With HSE06-D3(BJ)//r2SCAN+rVV10, we obtain for HfI4 adsorbed on amorphous TiO2 with 4.1 OH per nm² (1.46 nm² cell) (remark: not checked against measurements; one patch of a glass that a learned potential made) a ΔE_ads for the molecularly adsorbed state (negative = stable) of -2.77 eV.
With ωB97M-V//r2SCAN+rVV10, we obtain for tricarbonyl(trimethylenemethane)ruthenium adsorbed on a full inhibitor layer of butanal (bound by butanal + H* → C4H9O*; 3.0 per nm²) on hydroxylated monoclinic ZrO2(-111), with 4.5 bridging OH per nm² (1.33 nm² cell) (remark: not checked against measurements) a ΔE_ads for the molecularly adsorbed state (negative = stable) of -0.67 eV.